Simulation summary

compound; symmetry; system; functional; remark; result
Mg15Mn; P-6m2; -; DFT-PBEsol; -; "electronic DOS in a window of about ±0.4 eV centered on the Fermi energy 0.450 states/eV per atom; degree of spin polarisation around EF -22.27 %; maximum spin magnetic moment on a single atom 3.896 μ_B"
Zn₅CdMg₂O₈; Pm; -; SevenNet-l3i5 (machine-learned potential); -; mean atomic volume 12.9 A^3/atom
RhLa₂Se; R3̄m; -; HSEsol+SOC; -; "electronic DOS in a window of about ±0.2 eV centered on the Fermi energy 0.545 states/eV per atom; mean Fermi speed 4.767 10⁵ m/s"
ZnLiCl₃; C2/m; -; optPBE-vdW; doubtful: it includes the strain energy of another functional's geometry; formation energy -1.60 eV per atom
MoSi; P4/nmm; neutral interstitial B atom, supercell of 32 atoms; DFT-r2SCAN; -; greatest distance moved by any host atom 0.254 angstrom
CuSn2; Pnma; (100) surface, 5.3 Å film; DFT-r2SCAN; -; surface energy per unit area 0.50 J/m^2
BiNiLa; F4̄3m; neutral vacancy on the Bi sublattice, supercell of 24 atoms; DFT-HSE06; doubtful; "net μ_spin per cell 0.250 μ_B; maximum spin magnetic moment on a single atom 0.021 μ_B"
Al₈Ir₄CuFe; Pmmm; -; PET-OMat-S (machine-learned potential); -; formation energy -0.63 eV per atom
PdTa₂; P4/nmm; -; DFT-HSE06; doubtful: it includes the strain energy of another functional's geometry; formation energy -0.35 eV per atom
InAgGeO₄; I4̄; neutral O interstitial, 28-atom simulation cell, with respect to the elemental phases; MACE-MPA-0 (machine-learned potential); -; energy of formation 0.98 eV
Sr₃BSbO₃; P6₃/mmc; Sb-site Sn, on 1 of 6 sublattice sites; DFT-HSE06; doubtful: it includes the strain energy of another functional's geometry; ΔE_sub 2.28 eV
(010)-oriented AlV₃ surface; Cmmm; 4.2 Å thick film; DFT-r2SCAN; -; surface energy per unit area 2.13 J/m^2
HRhS₂; Pmn2₁; 2D sheet, 1-layer; DFT (LDA); -; conduction band minimum below the vacuum level 4.88 eV
Ba2V3O9; P21; K substituting for Ba (10-fold site), 1 in 4; r2SCAN+rVV10; -; "net μ_spin per cell 1 μ_B; maximum spin magnetic moment on a single atom 0.619 μ_B"
GaCd₂LiSe₂S₂; Fmm2; -; DFT (LDA); doubtful: it includes the strain energy of another functional's geometry; formation energy -0.79 eV per atom
(001)-oriented ordered Ge₀.₆Si₀.₄ surface; I4₁/amd; film thickness: 20.9 Å, termination: H; DFT-HSE06; -; conduction band minimum below the vacuum level 3.50 eV